DFT results

We ran r2SCAN with semicore states on a Zn atom (bonded to 6 O at 2.03 to 2.38 Å) in non-crystalline InGaZnO₄ (quenched structure 7, no defects) (remark: such values missed their lab check; a learned potential made the glass) and found that its quadrupole coupling C_Q of ⁶⁷Zn is 22.2 MHz.